gaseous Al(OH)(Me-amd)2, name: bis(N,N'-dimethylacetamidinato)(hydroxo)aluminium by ωB97M-V without VV10//ωB97X-D3(BJ) (remark: not checked against measurements) → static electronic polarizability (α_xx + α_yy + α_zz)/3 23.2 Å^3
gaseous V(NtBu)Br3, name: tribromo(tert-butylimido)vanadium by ωB97M-V without VV10//ωB97X-D3(BJ) (remark: not checked against measurements) → static electronic polarizability (α_xx + α_yy + α_zz)/3 24.3 Å^3